DFT results

With rVV10, we obtain for Ti3S2Te4 in P3m1 (at 4 GPa) (remark: without LO-TO splitting) a highest zone-center phonon frequency of 331 cm-1.